Relaxed structures from a DFT study of an Al vacancy near the interface of pseudomorphic Al0.25Ga0.75N on GaN(0001)

They can include metastable forms and reference structures, such as a clean host or a free molecule. Learned potentials proposed many of the starting structures, and made any amorphous part.

A periodic cell (Al19Ga140N160, net moment 3 μB), relaxed in r2SCAN:
319
Lattice="12.7344 0 0 0 11.0283 0 0 0 25.7721" pbc="T T T"
N 3.179 1.837 0.665
N 6.362 1.839 0.709
N 9.547 1.836 0.668
N 12.73 1.839 0.712
N 1.586 4.592 0.711
N 4.772 4.592 0.708
N 7.953 4.592 0.71
N 11.141 4.592 0.714
N 3.179 7.352 0.708
N 6.362 7.351 0.664
N 9.547 7.352 0.714
N 12.731 7.35 0.667
N 1.589 10.107 0.711
N 4.769 10.107 0.71
N 7.956 10.107 0.712
N 11.137 10.107 0.714
Ga 1.593 0.921 1.339
Ga 4.766 0.921 1.338
Ga 7.96 0.921 1.339
Ga 11.134 0.921 1.341
Ga 3.18 3.669 1.339
Ga 6.363 3.675 1.349
Ga 9.547 3.668 1.34
Ga 1.583 6.434 1.339
Ga 4.776 6.434 1.336
Ga 7.95 6.434 1.338
Ga 11.145 6.434 1.341
Ga 3.18 9.188 1.349
Ga 6.363 9.183 1.338
Ga 12.731 9.183 1.34
Ga 12.731 3.674 1.353
Ga 9.548 9.189 1.352
N 1.594 0.92 3.293
N 4.774 0.919 3.293
N 7.963 0.921 3.294
N 11.142 0.919 3.297
N 0 3.675 3.303
N 3.183 3.674 3.293
N 6.368 3.675 3.3
N 9.553 3.673 3.296
N 1.589 6.433 3.294
N 4.777 6.433 3.29
N 7.959 6.432 3.292
N 11.146 6.433 3.297
N 0 9.188 3.295
N 3.183 9.19 3.299
N 6.368 9.188 3.293
N 9.554 9.19 3.303
Ga 0.001 1.837 3.937
Ga 3.184 1.838 3.936
Ga 6.369 1.836 3.932
Ga 9.554 1.837 3.941
Ga 1.592 4.595 3.935
Ga 4.776 4.595 3.932
Ga 7.962 4.594 3.934
Ga 11.144 4.595 3.938
Ga 3.184 7.35 3.93
Ga 6.369 7.349 3.932
Ga 0.001 7.353 3.94
Ga 9.552 7.35 3.935
Ga 1.591 10.11 3.932
Ga 4.776 10.108 3.932
Ga 7.962 10.11 3.931
Ga 11.146 10.11 3.939
N 0.007 1.838 5.892
N 3.188 1.839 5.889
N 6.374 1.836 5.886
N 9.561 1.838 5.897
N 1.594 4.595 5.89
N 4.782 4.595 5.886
N 7.966 4.593 5.888
N 11.15 4.595 5.894
N 6.374 7.348 5.883
N 0.005 7.357 5.894
N 3.188 7.35 5.883
N 9.557 7.352 5.89
N 1.594 10.113 5.886
N 4.779 10.107 5.887
N 7.969 10.112 5.885
N 11.151 10.113 5.896
Ga 1.597 0.92 6.531
Ga 4.781 0.92 6.522
Ga 7.966 0.92 6.529
Ga 11.155 0.922 6.541
Ga 0.006 3.672 6.537
Ga 3.189 3.679 6.526
Ga 6.373 3.674 6.527
Ga 9.557 3.677 6.532
Ga 1.597 6.433 6.527
Ga 4.78 6.434 6.523
Ga 7.966 6.431 6.527
Ga 11.149 6.434 6.53
Ga 0.009 9.195 6.537
Ga 3.181 9.188 6.52
Ga 6.379 9.187 6.512
Ga 9.559 9.191 6.528
N 1.606 0.923 8.488
N 4.782 0.917 8.476
N 7.972 0.922 8.486
N 11.165 0.926 8.501
N 0.009 3.667 8.496
N 3.194 3.684 8.475
N 6.377 3.669 8.483
N 9.561 3.678 8.487
N 1.598 6.436 8.478
N 4.784 6.437 8.474
N 7.97 6.428 8.481
N 11.154 6.434 8.485
N 0.016 9.201 8.496
N 3.175 9.188 8.474
N 6.39 9.185 8.459
N 9.566 9.192 8.485
Ga 6.372 1.83 9.122
Ga 9.567 1.841 9.126
Ga 3.195 1.851 9.116
Ga 1.602 4.6 9.125
Ga 4.787 4.599 9.119
Ga 7.967 4.591 9.125
Ga 11.154 4.596 9.126
Ga 0.012 7.357 9.121
Ga 3.191 7.35 9.12
Ga 6.378 7.351 9.112
Ga 9.56 7.35 9.12
Ga 1.605 10.125 9.143
Ga 4.787 10.092 9.071
Ga 7.971 10.11 9.115
Ga 11.155 10.114 9.13
Ga 0.029 1.835 9.156
N 4.792 10.048 11.003
N 0.06 1.826 11.14
N 6.367 1.811 11.092
N 9.579 1.841 11.081
N 3.211 1.871 11.071
N 1.595 4.609 11.064
N 4.801 4.604 11.059
N 7.968 4.586 11.083
N 11.154 4.599 11.082
N 3.19 7.347 11.074
N 0.009 7.371 11.072
N 6.386 7.35 11.061
N 9.56 7.352 11.077
N 1.611 10.148 11.122
N 7.975 10.114 11.069
N 11.158 10.122 11.088
Ga 4.748 0.851 11.685
Ga 7.979 0.921 11.715
Ga 11.173 0.929 11.734
Ga 0.022 3.689 11.715
Ga 6.364 3.659 11.708
Ga 9.563 3.679 11.72
Ga 1.597 6.439 11.719
Ga 4.791 6.432 11.713
Ga 7.964 6.43 11.71
Ga 11.156 6.442 11.711
Ga 0.014 9.204 11.719
Ga 3.203 9.185 11.698
Ga 6.383 9.187 11.691
Ga 9.563 9.194 11.704
Ga 1.695 0.958 11.791
Ga 3.202 3.708 11.762
N 3.18 3.852 13.624
N 3.208 9.222 13.649
N 8.051 0.947 13.669
N 11.174 0.962 13.699
N 6.366 3.642 13.657
N 0.004 3.703 13.662
N 9.558 3.657 13.682
N 1.545 6.521 13.672
N 4.838 6.492 13.666
N 7.926 6.463 13.673
N 11.172 6.469 13.673
N 6.373 9.203 13.655
N 9.56 9.203 13.655
N 12.733 9.187 13.683
N 1.764 0.98 13.925
Ga 4.779 10.216 14.244
Al 9.587 1.859 14.284
Ga 1.615 4.633 14.258
Ga 4.762 4.594 14.258
Ga 7.95 4.598 14.288
Ga 11.144 4.617 14.293
Ga 3.205 7.355 14.273
Al 6.368 7.384 14.27
Ga 9.549 7.363 14.288
Al 12.724 7.374 14.279
Ga 1.606 10.049 14.334
Ga 7.968 10.131 14.286
Ga 11.143 10.13 14.304
Ga 6.414 1.813 14.356
Ga 0.029 1.907 14.359
N 3.034 1.275 14.573
N 3.041 1.681 15.957
N 9.533 1.845 16.178
N 1.524 4.582 16.229
N 4.793 4.564 16.23
N 7.913 4.587 16.246
N 12.711 7.346 16.174
N 3.174 7.383 16.236
N 6.356 7.36 16.166
N 9.538 7.393 16.246
N 4.724 10.094 16.212
N 7.979 10.098 16.246
N 6.365 1.895 16.311
N 12.69 1.883 16.294
N 11.152 4.582 16.252
N 1.588 10.047 16.274
N 11.094 10.095 16.26
Ga 3.145 3.665 16.719
Ga 4.757 0.908 16.79
Ga 1.573 6.439 16.839
Ga 4.767 6.431 16.834
Ga 7.94 6.445 16.846
Al 3.172 9.178 16.842
Ga 6.354 9.19 16.834
Al 9.533 9.19 16.85
Ga 1.494 0.862 16.871
Ga 7.961 0.919 16.871
Ga 11.097 0.922 16.871
Al 6.353 3.698 16.857
Ga 9.531 3.676 16.856
Al 12.71 3.691 16.86
Ga 11.128 6.436 16.854
Ga 12.697 9.158 16.869
N 3.161 3.601 18.714
N 6.353 3.684 18.743
N 12.712 3.676 18.745
N 3.171 9.185 18.731
N 9.533 9.189 18.741
N 1.601 0.927 18.801
N 4.706 0.941 18.754
N 7.977 0.934 18.82
N 11.087 0.934 18.822
N 9.532 3.637 18.813
N 1.546 6.447 18.799
N 4.791 6.445 18.794
N 7.911 6.455 18.804
N 11.158 6.451 18.811
N 12.713 9.144 18.82
N 6.347 9.154 18.794
Al 3.161 1.831 19.391
Ga 6.342 1.846 19.389
Al 9.531 1.84 19.423
Ga 12.71 1.846 19.417
Ga 1.58 4.579 19.383
Ga 4.75 4.579 19.379
Ga 7.937 4.597 19.416
Ga 11.128 4.593 19.419
Al 6.348 7.35 19.401
Al 12.72 7.342 19.415
Ga 3.171 7.352 19.404
Ga 9.534 7.358 19.415
Ga 1.583 10.09 19.414
Ga 4.751 10.109 19.396
Ga 7.946 10.1 19.415
Ga 11.117 10.101 19.424
N 3.169 1.836 21.279
N 9.536 1.838 21.308
N 1.552 4.569 21.347
N 4.785 4.569 21.344
N 12.723 7.346 21.301
N 6.352 7.35 21.291
N 6.347 1.871 21.351
N 12.721 1.872 21.369
N 7.912 4.576 21.371
N 11.162 4.574 21.373
N 3.171 7.388 21.361
N 9.538 7.388 21.371
N 1.612 10.087 21.367
N 4.728 10.092 21.354
N 7.977 10.086 21.37
N 11.096 10.087 21.377
Ga 1.587 0.92 21.97
Ga 4.753 0.922 21.966
Ga 7.947 0.921 21.97
Ga 11.122 0.92 21.979
Ga 3.17 3.663 21.967
Al 6.348 3.673 21.96
Ga 9.536 3.668 21.979
Al 12.725 3.675 21.968
Ga 1.576 6.429 21.966
Ga 4.768 6.43 21.962
Ga 7.937 6.437 21.973
Ga 11.136 6.435 21.977
Al 3.173 9.187 21.969
Ga 6.351 9.18 21.969
Al 9.536 9.187 21.979
Ga 12.722 9.177 21.976
N 1.619 0.937 23.925
N 4.73 0.937 23.922
N 7.982 0.938 23.926
N 11.099 0.937 23.932
N 3.174 3.632 23.922
N 9.541 3.635 23.932
N 6.355 3.673 23.855
N 12.727 3.675 23.861
N 1.549 6.448 23.923
N 4.801 6.449 23.92
N 7.914 6.452 23.928
N 11.168 6.452 23.931
N 6.356 9.148 23.925
N 12.726 9.147 23.93
N 3.176 9.188 23.861
N 9.541 9.188 23.869
Al 3.175 1.836 24.54
Ga 6.357 1.841 24.529
Al 9.541 1.836 24.542
Ga 12.727 1.842 24.532
Ga 1.58 4.59 24.532
Ga 4.77 4.59 24.528
Ga 7.944 4.59 24.53
Ga 11.139 4.591 24.534
Al 6.357 7.35 24.538
Al 12.728 7.349 24.541
Ga 3.176 7.353 24.528
Ga 9.542 7.354 24.536
Ga 1.588 10.105 24.532
Ga 4.762 10.105 24.531
Ga 7.952 10.106 24.532
Ga 11.131 10.105 24.535

A periodic cell (Al19Ga140N160, charge +4, net moment 1 μB), relaxed in HSE06:
319
Lattice="12.7344 0 0 0 11.0283 0 0 0 25.7721" pbc="T T T"
N 0.002 1.838 0.723
N 3.184 1.836 0.681
N 6.366 1.837 0.723
N 9.552 1.834 0.678
N 1.592 4.59 0.725
N 4.776 4.59 0.725
N 7.957 4.59 0.723
N 11.147 4.59 0.722
N 0.002 7.349 0.679
N 6.366 7.348 0.678
N 3.184 7.35 0.724
N 9.552 7.351 0.722
N 1.594 10.107 0.723
N 4.774 10.106 0.723
N 7.962 10.104 0.723
N 11.142 10.105 0.722
Ga 1.598 0.919 1.346
Ga 4.771 0.919 1.346
Ga 7.966 0.919 1.342
Ga 11.139 0.918 1.342
Ga 3.184 3.667 1.349
Ga 9.553 3.667 1.341
Ga 1.587 6.432 1.346
Ga 4.78 6.433 1.345
Ga 7.955 6.433 1.341
Ga 11.149 6.433 1.342
Ga 0.001 9.182 1.343
Ga 6.368 9.182 1.342
Ga 0.001 3.673 1.358
Ga 6.367 3.674 1.357
Ga 3.184 9.188 1.355
Ga 9.553 9.187 1.356
N 1.6 0.922 3.307
N 4.776 0.922 3.307
N 7.967 0.922 3.3
N 11.147 0.921 3.301
N 0.006 3.678 3.315
N 3.187 3.675 3.312
N 6.37 3.679 3.313
N 9.557 3.675 3.3
N 1.594 6.434 3.308
N 4.781 6.434 3.306
N 7.963 6.436 3.299
N 11.15 6.436 3.301
N 0.005 9.19 3.302
N 3.187 9.191 3.309
N 6.372 9.19 3.3
N 9.557 9.192 3.309
Ga 0.003 1.838 3.925
Ga 3.188 1.84 3.935
Ga 6.375 1.837 3.921
Ga 9.558 1.84 3.927
Ga 1.597 4.598 3.932
Ga 4.779 4.598 3.929
Ga 7.968 4.599 3.92
Ga 11.146 4.599 3.924
Ga 0.003 7.356 3.929
Ga 3.188 7.355 3.924
Ga 6.375 7.354 3.924
Ga 9.557 7.354 3.924
Ga 1.595 10.11 3.925
Ga 4.781 10.108 3.924
Ga 7.965 10.111 3.922
Ga 11.149 10.112 3.927
N 0.008 1.842 5.894
N 3.192 1.845 5.914
N 6.38 1.841 5.889
N 9.564 1.844 5.892
N 1.601 4.601 5.914
N 4.781 4.602 5.909
N 7.972 4.603 5.886
N 11.151 4.603 5.892
N 0.006 7.363 5.897
N 3.19 7.362 5.894
N 6.379 7.358 5.889
N 9.561 7.358 5.89
N 1.599 10.115 5.893
N 4.783 10.111 5.893
N 7.97 10.114 5.887
N 11.154 10.116 5.896
Ga 1.592 0.919 6.501
Ga 4.795 0.918 6.494
Ga 7.975 0.921 6.5
Ga 11.152 0.923 6.511
Ga 3.192 3.683 6.51
Ga 6.387 3.68 6.489
Ga 9.561 3.682 6.502
Ga 12.733 3.677 6.501
Ga 7.971 6.44 6.502
Ga 11.149 6.441 6.507
Ga 1.597 6.451 6.5
Ga 4.785 6.452 6.495
Ga 0.008 9.2 6.515
Ga 3.188 9.201 6.509
Ga 6.381 9.196 6.5
Ga 9.561 9.195 6.506
N 1.595 0.923 8.484
N 4.802 0.917 8.474
N 7.98 0.925 8.47
N 11.162 0.929 8.488
N 3.195 3.687 8.548
N 6.394 3.684 8.468
N 9.564 3.684 8.475
N 12.732 3.677 8.487
N 7.973 6.442 8.474
N 11.155 6.445 8.481
N 1.598 6.458 8.481
N 4.787 6.462 8.475
N 0.016 9.209 8.494
N 3.185 9.206 8.492
N 6.386 9.199 8.472
N 9.566 9.2 8.479
Ga 3.201 1.798 9.028
Ga 1.559 4.632 9.036
Ga 4.833 4.633 9.026
Ga 0.011 1.841 9.104
Ga 6.398 1.843 9.068
Ga 9.567 1.847 9.085
Ga 7.985 4.61 9.082
Ga 11.141 4.612 9.088
Ga 0 7.375 9.095
Ga 3.192 7.37 9.09
Ga 6.392 7.369 9.083
Ga 9.562 7.364 9.091
Ga 1.599 10.124 9.116
Ga 4.796 10.101 9.08
Ga 7.976 10.118 9.087
Ga 11.151 10.12 9.097
N 6.399 1.85 11.043
N 0.035 1.846 11.107
N 3.218 1.835 11.072
N 9.574 1.849 11.058
N 1.586 4.621 11.078
N 4.812 4.625 11.063
N 7.977 4.608 11.06
N 11.151 4.615 11.066
N 0.012 7.38 11.073
N 3.191 7.368 11.076
N 6.383 7.361 11.059
N 9.561 7.362 11.065
N 4.791 10.107 11.054
N 7.972 10.12 11.063
N 11.158 10.123 11.072
N 1.61 10.166 11.126
Ga 3.203 3.695 11.205
Ga 4.822 0.917 11.621
Ga 6.402 3.676 11.643
Ga 7.989 0.924 11.674
Ga 11.151 0.923 11.682
Ga 1.636 0.974 11.723
Ga 9.563 3.681 11.67
Ga 12.721 3.687 11.663
Ga 7.975 6.444 11.68
Ga 1.595 6.47 11.672
Ga 4.792 6.47 11.662
Ga 11.149 6.455 11.684
Ga 0.009 9.219 11.697
Ga 3.198 9.211 11.685
Ga 6.39 9.197 11.674
Ga 9.563 9.199 11.677
N 5.023 0.778 13.557
N 9.553 3.634 13.648
N 6.384 3.664 13.617
N 12.7 3.68 13.632
N 9.561 9.196 13.637
N 8.017 0.936 13.652
N 11.118 0.936 13.659
N 7.935 6.444 13.659
N 1.559 6.48 13.657
N 4.805 6.474 13.65
N 11.178 6.468 13.661
N 0.02 9.209 13.675
N 3.183 9.196 13.656
N 6.391 9.151 13.653
N 1.707 1.042 13.849
Ga 6.437 1.849 14.287
Al 9.554 1.837 14.262
Ga 12.616 1.887 14.341
Ga 8.014 4.604 14.278
Ga 11.076 4.628 14.284
Ga 3.181 7.363 14.305
Al 6.411 7.382 14.259
Ga 9.55 7.369 14.282
Al 12.7 7.414 14.269
Ga 4.793 10.039 14.289
Ga 7.979 10.112 14.274
Ga 11.132 10.114 14.294
Ga 1.247 4.789 14.393
Ga 5.11 4.78 14.376
Ga 1.613 10.073 14.354
N 2.544 1.954 14.477
N 2.723 1.9 15.724
N 6.353 7.319 16.15
N 9.534 1.837 16.154
N 6.359 1.865 16.229
N 1.517 4.592 16.237
N 4.79 4.55 16.21
N 7.907 4.559 16.226
N 11.151 4.573 16.231
N 12.717 7.338 16.156
N 3.175 7.375 16.245
N 9.535 7.375 16.234
N 4.732 10.061 16.235
N 7.976 10.081 16.234
N 11.095 10.082 16.243
N 12.662 1.872 16.257
N 1.598 10.035 16.275
Ga 3.145 3.714 16.784
Ga 1.438 0.821 16.868
Ga 8.007 0.898 16.869
Ga 11.077 0.897 16.883
Al 6.377 3.654 16.88
Ga 9.534 3.658 16.869
Al 12.675 3.664 16.891
Ga 7.953 6.418 16.863
Ga 11.127 6.43 16.866
Ga 1.561 6.478 16.894
Ga 4.769 6.458 16.887
Ga 6.398 9.124 16.868
Ga 12.685 9.146 16.884
Al 3.168 9.168 16.888
Al 9.539 9.171 16.856
Ga 5.038 0.74 16.956
N 3.17 3.596 18.706
N 6.355 3.661 18.736
N 12.717 3.664 18.745
N 9.537 9.178 18.735
N 1.614 0.922 18.767
N 4.736 0.916 18.792
N 7.978 0.924 18.802
N 11.094 0.922 18.813
N 9.537 3.626 18.804
N 1.549 6.436 18.812
N 4.795 6.428 18.805
N 7.915 6.437 18.799
N 11.164 6.44 18.804
N 6.355 9.134 18.801
N 12.719 9.136 18.815
N 3.176 9.169 18.751
Al 3.164 1.819 19.401
Al 9.541 1.829 19.439
Ga 12.713 1.835 19.438
Ga 1.569 4.571 19.421
Ga 4.769 4.566 19.42
Ga 7.947 4.585 19.439
Ga 11.13 4.586 19.442
Al 6.363 7.33 19.435
Ga 9.54 7.35 19.434
Al 12.716 7.336 19.442
Ga 1.585 10.079 19.44
Ga 7.961 10.087 19.439
Ga 11.117 10.088 19.443
Ga 6.38 1.848 19.457
Ga 3.172 7.34 19.451
Ga 4.756 10.057 19.46
N 3.177 1.826 21.272
N 9.541 1.827 21.308
N 6.357 7.339 21.304
N 12.728 7.338 21.31
N 6.358 1.863 21.376
N 12.73 1.861 21.368
N 1.56 4.558 21.354
N 4.792 4.558 21.353
N 7.917 4.565 21.373
N 11.167 4.565 21.375
N 3.177 7.376 21.379
N 9.542 7.378 21.372
N 1.618 10.082 21.37
N 4.736 10.079 21.38
N 7.982 10.079 21.374
N 11.102 10.079 21.378
Ga 1.595 0.914 21.993
Ga 4.756 0.915 21.996
Ga 7.963 0.91 22.003
Ga 11.127 0.911 21.998
Ga 3.175 3.65 21.993
Al 6.358 3.668 21.994
Ga 9.543 3.656 22
Al 12.728 3.665 21.989
Ga 1.576 6.422 21.996
Ga 4.776 6.422 21.996
Ga 7.945 6.427 21.998
Ga 11.142 6.428 22
Al 3.174 9.178 22
Ga 6.364 9.166 22.003
Al 9.544 9.178 21.997
Ga 12.726 9.169 21.999
N 1.625 0.933 23.933
N 4.735 0.932 23.934
N 7.988 0.931 23.94
N 11.107 0.932 23.937
N 3.18 3.626 23.932
N 9.547 3.63 23.939
N -0.001 3.669 23.87
N 6.361 3.669 23.873
N 1.555 6.441 23.936
N 4.805 6.441 23.935
N 7.921 6.445 23.938
N 11.173 6.446 23.939
N 6.362 9.143 23.94
N 12.732 9.144 23.938
N 3.179 9.182 23.878
N 9.546 9.183 23.877
Ga 6.363 1.837 24.549
Ga 12.733 1.838 24.548
Ga 7.95 4.585 24.549
Ga 11.146 4.585 24.548
Ga 3.18 7.348 24.549
Ga 9.548 7.351 24.55
Ga 4.767 10.099 24.55
Ga 11.135 10.099 24.549
Al 3.18 1.831 24.56
Al 9.549 1.831 24.557
Ga 1.584 4.583 24.55
Ga 4.775 4.583 24.551
Al 6.363 7.343 24.558
Al 12.732 7.344 24.557
Ga 1.593 10.101 24.55
Ga 7.961 10.098 24.551

A periodic cell (Al19Ga140N160, charge +3), relaxed in HSE06:
319
Lattice="12.7344 0 0 0 11.0283 0 0 0 25.7721" pbc="T T T"
N 0.002 1.842 0.72
N 3.184 1.84 0.675
N 6.367 1.842 0.718
N 9.553 1.84 0.674
N 1.591 4.595 0.718
N 4.777 4.596 0.718
N 7.957 4.596 0.719
N 11.146 4.596 0.719
N 0.001 7.357 0.674
N 3.184 7.359 0.719
N 6.368 7.355 0.675
N 9.551 7.357 0.72
N 1.595 10.113 0.719
N 4.773 10.112 0.718
N 7.961 10.111 0.719
N 11.143 10.111 0.72
Ga 1.597 0.924 1.346
Ga 4.77 0.924 1.343
Ga 7.964 0.924 1.341
Ga 11.138 0.925 1.343
Ga 3.184 3.672 1.343
Ga 9.55 3.673 1.341
Ga 1.587 6.439 1.339
Ga 4.781 6.439 1.341
Ga 7.954 6.438 1.342
Ga 11.148 6.439 1.34
Ga 0.001 9.188 1.343
Ga 6.367 9.188 1.341
Ga 0 3.678 1.356
Ga 6.367 3.678 1.353
Ga 3.184 9.194 1.356
Ga 9.55 9.193 1.354
N 1.588 0.924 3.307
N 4.767 0.925 3.303
N 7.954 0.924 3.299
N 11.135 0.925 3.304
N 3.179 3.676 3.302
N 6.362 3.679 3.305
N 9.543 3.678 3.298
N 12.728 3.678 3.31
N 1.585 6.439 3.296
N 4.772 6.439 3.298
N 7.951 6.438 3.299
N 11.138 6.439 3.297
N 3.177 9.196 3.311
N 6.362 9.193 3.299
N 9.544 9.195 3.307
N 12.731 9.194 3.303
Ga 3.178 1.842 3.936
Ga 6.362 1.842 3.927
Ga 9.541 1.843 3.93
Ga 12.728 1.841 3.932
Ga 1.587 4.601 3.923
Ga 4.772 4.6 3.926
Ga 7.953 4.6 3.928
Ga 11.132 4.601 3.924
Ga 3.179 7.354 3.925
Ga 6.362 7.357 3.931
Ga 9.543 7.355 3.926
Ga 12.728 7.355 3.927
Ga 1.586 10.114 3.933
Ga 4.772 10.114 3.928
Ga 7.951 10.115 3.93
Ga 11.135 10.113 3.925
N 3.171 1.843 5.907
N 6.355 1.843 5.891
N 9.533 1.844 5.894
N 12.723 1.841 5.906
N 1.581 4.604 5.885
N 4.769 4.601 5.888
N 7.945 4.6 5.892
N 11.126 4.602 5.887
N 3.175 7.357 5.888
N 6.358 7.361 5.893
N 9.537 7.357 5.889
N 12.722 7.356 5.889
N 1.582 10.116 5.909
N 4.767 10.115 5.893
N 7.945 10.118 5.895
N 11.128 10.114 5.89
Ga 1.58 0.926 6.517
Ga 4.771 0.922 6.509
Ga 7.941 0.925 6.52
Ga 11.119 0.922 6.503
Ga 3.175 3.693 6.501
Ga 6.356 3.678 6.518
Ga 9.535 3.683 6.512
Ga 12.72 3.692 6.498
Ga 1.582 6.442 6.507
Ga 4.768 6.438 6.51
Ga 7.947 6.437 6.513
Ga 11.127 6.439 6.508
Ga 3.183 9.191 6.508
Ga 6.357 9.196 6.518
Ga 9.534 9.194 6.51
Ga 12.715 9.191 6.502
N 1.574 0.929 8.538
N 4.764 0.922 8.483
N 7.929 0.927 8.494
N 11.106 0.922 8.477
N 3.17 3.7 8.467
N 6.351 3.671 8.49
N 9.53 3.682 8.48
N 12.712 3.697 8.47
N 1.577 6.445 8.472
N 4.765 6.441 8.474
N 7.942 6.437 8.479
N 11.122 6.442 8.475
N 3.183 9.19 8.488
N 6.348 9.201 8.491
N 9.53 9.198 8.481
N 12.709 9.191 8.476
Ga 12.672 1.87 9.038
Ga 1.577 10.072 9.045
Ga 6.343 1.842 9.126
Ga 9.515 1.849 9.099
Ga 3.206 1.881 9.053
Ga 1.577 4.611 9.092
Ga 4.768 4.609 9.103
Ga 7.939 4.602 9.103
Ga 11.112 4.61 9.093
Ga 3.175 7.343 9.098
Ga 12.716 7.348 9.091
Ga 6.354 7.358 9.098
Ga 9.529 7.358 9.096
Ga 4.767 10.121 9.114
Ga 7.941 10.117 9.104
Ga 11.118 10.112 9.092
N 1.564 4.611 11.047
N 6.301 1.825 11.127
N 9.511 1.843 11.073
N 3.166 1.878 11.065
N 12.684 1.856 11.069
N 4.764 4.604 11.056
N 7.936 4.596 11.074
N 11.112 4.604 11.064
N 3.171 7.348 11.069
N 6.354 7.365 11.063
N 9.531 7.36 11.064
N 12.716 7.362 11.06
N 1.576 10.1 11.079
N 4.755 10.137 11.111
N 7.94 10.121 11.076
N 11.127 10.118 11.069
Ga 1.57 0.939 11.232
Ga 4.691 0.938 11.737
Ga 7.918 0.922 11.704
Ga 11.093 0.919 11.669
Ga 3.162 3.728 11.75
Ga 6.339 3.686 11.695
Ga 9.524 3.684 11.694
Ga 12.716 3.713 11.656
Ga 1.572 6.439 11.694
Ga 4.774 6.431 11.695
Ga 7.941 6.438 11.69
Ga 11.119 6.444 11.676
Ga 3.185 9.173 11.669
Ga 6.361 9.191 11.691
Ga 9.527 9.193 11.682
Ga 12.701 9.186 11.672
N 12.717 3.716 13.621
N 3.173 3.816 13.621
N 11.144 6.467 13.649
N 3.205 9.154 13.634
N 9.547 9.205 13.643
N 7.927 0.938 13.679
N 11.073 0.935 13.652
N 9.537 3.641 13.668
N 6.353 3.672 13.656
N 7.934 6.449 13.66
N 1.527 6.489 13.666
N 4.841 6.474 13.663
N 6.384 9.159 13.665
N 12.711 9.169 13.655
N 4.607 0.93 13.86
Ga 4.745 4.59 14.249
Al 9.476 1.848 14.266
Ga 6.362 1.886 14.348
Ga 1.622 4.6 14.252
Ga 7.943 4.603 14.285
Ga 11.093 4.647 14.277
Ga 3.203 7.264 14.269
Al 6.391 7.343 14.265
Al 12.694 7.323 14.261
Ga 9.532 7.366 14.283
Ga 4.803 9.973 14.34
Ga 7.963 10.113 14.296
Ga 11.118 10.109 14.3
Ga 12.394 2.053 14.37
Ga 1.607 9.727 14.386
N 3.389 1.167 14.493
N 3.354 1.368 15.737
N 9.584 1.837 16.155
N 0.032 1.873 16.205
N 1.562 4.586 16.23
N 4.838 4.579 16.233
N 7.946 4.572 16.241
N 11.189 4.57 16.229
N 6.404 7.34 16.162
N 3.196 7.368 16.232
N 9.563 7.385 16.238
N 12.725 7.354 16.155
N 1.628 10.036 16.238
N 8.012 10.091 16.247
N 11.124 10.092 16.242
N 6.429 1.879 16.275
N 4.792 10.018 16.263
Ga 1.586 0.867 16.767
Ga 4.94 0.833 16.861
Ga 8.022 0.912 16.877
Ga 11.127 0.901 16.878
Al 0.014 3.701 16.866
Al 6.399 3.683 16.873
Ga 9.562 3.667 16.858
Ga 3.204 3.988 16.927
Ga 7.979 6.423 16.863
Ga 11.145 6.43 16.863
Ga 1.57 6.476 16.856
Ga 4.829 6.467 16.857
Al 3.225 9.149 16.884
Ga 6.432 9.141 16.881
Al 9.561 9.178 16.858
Ga 12.699 9.155 16.887
N 1.666 0.945 18.7
N 0.015 3.672 18.73
N 6.386 3.677 18.747
N 3.201 9.181 18.743
N 9.57 9.188 18.739
N 4.761 0.934 18.766
N 8.017 0.934 18.814
N 11.136 0.937 18.802
N 3.2 3.64 18.779
N 9.568 3.635 18.801
N 1.571 6.45 18.798
N 7.944 6.448 18.808
N 11.191 6.449 18.804
N 4.824 6.45 18.802
N 6.391 9.147 18.816
N 0.016 9.153 18.81
Ga 0.027 1.845 19.408
Al 3.208 1.831 19.39
Ga 6.396 1.849 19.429
Al 9.572 1.841 19.431
Ga 1.576 4.598 19.44
Ga 4.825 4.599 19.444
Ga 7.976 4.592 19.434
Ga 11.157 4.59 19.43
Al 0.01 7.348 19.431
Ga 3.198 7.35 19.436
Al 6.389 7.347 19.433
Ga 9.565 7.358 19.432
Ga 1.619 10.105 19.411
Ga 4.79 10.092 19.43
Ga 7.99 10.101 19.439
Ga 11.146 10.101 19.438
N 3.196 1.838 21.266
N 9.568 1.838 21.305
N 0.023 1.871 21.348
N 6.378 7.349 21.307
N 0.013 7.352 21.304
N 1.637 10.1 21.35
N 6.378 1.873 21.366
N 1.573 4.575 21.368
N 4.817 4.575 21.372
N 7.94 4.575 21.374
N 11.189 4.575 21.369
N 3.194 7.388 21.372
N 9.564 7.389 21.373
N 4.756 10.093 21.365
N 8.005 10.089 21.377
N 11.123 10.091 21.373
Ga 1.617 0.926 21.984
Ga 4.778 0.925 21.984
Ga 7.981 0.922 21.991
Ga 11.151 0.924 21.987
Al 0.011 3.672 21.985
Ga 3.195 3.661 21.986
Al 6.382 3.674 21.99
Ga 9.564 3.667 21.993
Ga 1.594 6.44 21.995
Ga 4.795 6.44 21.996
Ga 7.964 6.437 21.993
Ga 11.162 6.437 21.992
Ga 0.014 9.184 21.986
Al 3.194 9.193 21.982
Ga 6.38 9.18 21.991
Al 9.563 9.188 21.994
N 1.635 0.941 23.926
N 4.745 0.941 23.927
N 8 0.941 23.934
N 11.119 0.941 23.931
N 3.189 3.634 23.928
N 9.558 3.638 23.936
N 0.007 3.674 23.867
N 6.373 3.676 23.872
N 1.564 6.452 23.935
N 4.815 6.453 23.937
N 7.931 6.454 23.936
N 11.184 6.453 23.935
N 0.01 9.153 23.93
N 3.188 9.193 23.866
N 6.372 9.153 23.935
N 9.559 9.191 23.875
Ga 0.008 1.844 24.545
Ga 6.373 1.844 24.544
Ga 1.593 4.591 24.544
Ga 4.786 4.592 24.544
Ga 7.96 4.594 24.545
Ga 11.155 4.593 24.544
Ga 3.189 7.361 24.544
Ga 9.557 7.358 24.546
Ga 1.604 10.109 24.544
Ga 4.775 10.108 24.543
Ga 7.97 10.108 24.544
Ga 11.146 10.108 24.544
Al 3.19 1.839 24.553
Al 9.558 1.839 24.552
Al 0.006 7.354 24.552
Al 6.373 7.354 24.554
